First-principles data

[PET-MAD-S 1.6 (machine-learned potential)] Sr2Pd3AgBi4 (space group P-4m2), neutral Va(Pd) center (5-fold site), 30 atoms per supercell, pure elements as reference: ΔEf = 0.56 eV
[DFT-LDA] ordered W0.75Mo0.25Se1.25Te0.75 (space group P1), neutral Se(Te) center (next to 3 W), 24 atoms per supercell, pure elements as reference (remark: doubtful: it includes the strain energy of another functional's geometry): ΔEf = -0.66 eV
[GGA-PBEsol] Au12Ag3Cu (space group P4/mmm), neutral Cu(Ag) center (site 2 of 2), 32 atoms per supercell, pure elements as reference: ΔEf = 0.15 eV
[r2SCAN+D3(BJ)-ATM] Mg3CdZn2S6 (space group Cm), neutral Zn-on-Mg antisite (site 3 of 3), 36-atom cell, from the pure elements: ΔEf = 1.37 eV
[r2SCAN+SOC] TaNb2 (space group Cmmm), neutral Ta-on-Nb antisite (next to 4 Nb and 4 Ta), 24-atom cell, Ta-rich (remark: doubtful: it includes the strain energy of another functional's geometry): ΔEf = -0.03 eV
[GGA-PBEsol] TaNbWMo (space group F-43m), neutral Ta vacancy, 32-atom cell, from the pure elements: ΔEf = 5.04 eV
[GGA-PBEsol] Mg2Rh (space group Cmcm), neutral N(i) center, supercell of 36 atoms, under magnesium-rich conditions: ΔEf = 0.10 eV
[SevenNet-0 (machine-learned potential)] SrRhGa3 (space group I4mm), neutral Va(Ga) center (5-fold site), 25 atoms per supercell, pure elements as reference: ΔEf = 1.24 eV
[r2SCAN+rVV10] Mg14GaSn (space group P-6m2), neutral Va(Mg) center (next to 1 Ga, 10 Mg and 1 Sn), 32 atoms per supercell, pure elements as reference (remark: doubtful: it includes the strain energy of another functional's geometry): ΔEf = 0.79 eV
[r²SCAN] InGaAl4Sb6 (space group P1), neutral Sb(Al) center (site 2 of 4), 24 atoms per supercell, pure elements as reference: ΔEf = 1.93 eV
[HSE] BaCuBiTe3 (space group P-1), neutral Bi vacancy, 36-atom cell, from the pure elements (remark: doubtful: it includes the strain energy of another functional's geometry): ΔEf = 2.74 eV
[rVV10] Ge2Bi2STe4 (space group R3m), neutral Va(Te) center (next to 3 Ge), 36 atoms per supercell, pure elements as reference: ΔEf = 2.31 eV
[BEEF-vdW] Y4Sn3 (space group I-43d), neutral Va(Y) center, supercell of 28 atoms, under yttrium-rich conditions (remark: doubtful: it includes the strain energy of another functional's geometry): ΔEf = 2.74 eV
[r2SCAN+rVV10] Ni3Sn7 (space group Im-3m), neutral Va(Sn) center (7-fold site), supercell of 40 atoms, under tin-rich conditions (remark: doubtful): ΔEf = -0.24 eV
[HSE] HfZrSn2S8 (space group I-4m2), neutral Hf-on-Sn antisite (site 1 of 2), 24-atom cell, from the pure elements: ΔEf = -2.76 eV
[GGA-PBEsol] Ti2ZnAl (space group P4/mmm), neutral Ti vacancy, 32-atom cell, from the pure elements: ΔEf = 2.05 eV
[r²SCAN] W3GeSi5 (space group Fmm2), neutral W vacancy (next to 1 Ge and 9 Si), 27-atom cell, from the pure elements: ΔEf = 3.32 eV
[MS1] Al2BAs3 (space group Imm2), neutral B(i) center, 30 atoms per supercell, pure elements as reference (remark: doubtful: it includes the strain energy of another functional's geometry): ΔEf = 2.29 eV
[r²SCAN] Ac2SH4 (space group R-3m), neutral Va(S) center, 49 atoms per supercell, pure elements as reference: ΔEf = 5.11 eV
[r²SCAN] SrCuMnSe3 (space group P21/m), neutral Mn-on-Cu antisite, 24-atom cell, from the pure elements: ΔEf = -1.12 eV
[SCAN] IrInO4 (space group I4_1md), neutral Va(Ir) center, 24 atoms per supercell, pure elements as reference (remark: doubtful: it includes the strain energy of another functional's geometry): ΔEf = 6.28 eV
[PET-OMat-S (machine-learned potential)] ordered AlP0.125As0.625Sb0.25 (space group Cm), neutral Va(Al) center (site 5 of 8), 32 atoms per supercell, pure elements as reference: ΔEf = 2.56 eV
[r2SCAN+rVV10] Mg2Cd4S3Se3 (space group P3m1), neutral Va(Se) center (next to 3 Cd and 1 Mg), 48 atoms per supercell, pure elements as reference (remark: doubtful: it includes the strain energy of another functional's geometry): ΔEf = 3.21 eV
[r2SCAN+D3(BJ)] InAl3N3P (space group Pm), neutral P(N) center (site 3 of 3), 32 atoms per supercell, pure elements as reference: ΔEf = 1.91 eV
[r²SCAN] Ga6N5Sb (space group Pm), neutral O interstitial, 24-atom cell, from the pure elements (remark: doubtful): ΔEf = -1.01 eV
[PET-OMat-S (machine-learned potential)] Mg3Zn8Sn (space group P3m1), neutral Zn vacancy (site 2 of 4), 36-atom cell, from the pure elements: ΔEf = 0.22 eV
[r²SCAN] MgS (space group Pmmn), neutral Va(Mg) center (site 2 of 2), supercell of 72 atoms, under sulfur-rich conditions: ΔEf = 3.20 eV
[r²SCAN] Ge7S3SeTe3 (space group P1), neutral Va(Se) center, 70 atoms per supercell, pure elements as reference (remark: doubtful: it includes the strain energy of another functional's geometry): ΔEf = 1.13 eV
[r²SCAN] SrYBS4 (space group P2_1/m), neutral Va(S) center (site 2 of 3), 28 atoms per supercell, pure elements as reference: ΔEf = 4.02 eV
[MS-B86bl] Ba3Al5 (space group P6_3/mmc), neutral Va(Al) center (10-fold site), supercell of 32 atoms, under aluminum-rich conditions (remark: doubtful: it includes the strain energy of another functional's geometry): ΔEf = 1.67 eV
[r²SCAN] Ca4MgSe5 (space group R-3m), neutral Va(Se) center (site 2 of 3), 40 atoms per supercell, pure elements as reference: ΔEf = 5.14 eV
[GGA-PBEsol] CsC (space group P31m), neutral Cs vacancy (site 2 of 2), 36-atom cell, C-rich: ΔEf = 3.15 eV